DFT results

With r²SCAN + Landauer transport, we obtain for Ta at the grain boundary of a Σ13 (431)[-111] symmetric tilt bicrystal of bcc Mo (substituting for Mo, 3.95 solute atoms per nm²) (remark: this method missed its lab check on pure metals' clean boundaries; may not be converged) an impurity-induced excess boundary resistance (resistance × area) of -0.003 fΩ m², an area-normalized resistance of 0.808 fΩ m², an average reflection probability R of 48.8 % and an area-normalized Landauer conductance of 0.6046 ×10¹⁵ S/m².